Calculated properties

Sr3GeS4 in Pmn2_1, no. 31, conduction-band electrons by r²SCAN + spin-orbit coupling => Seebeck coefficient at 600 K and a carrier concentration of 1e+18 cm⁻³ -572 μV/K, Seebeck coefficient at 600 K and a carrier concentration of 1e+19 cm⁻³ -374 μV/K, Seebeck coefficient at 600 K and a carrier concentration of 1e+20 cm⁻³ -183 μV/K, Seebeck coefficient at 600 K and a carrier concentration of 1e+21 cm⁻³ -77 μV/K
PdP2S6 in C2, no. 5 by DFT-r2SCAN (remark: signs depend on the cell's orientation) => second-order NLO tensor element d16 199 pm/V, second-order NLO tensor element d22 -177 pm/V, second-order NLO tensor element d23 18.4 pm/V, second-order NLO tensor element d14 1.72 pm/V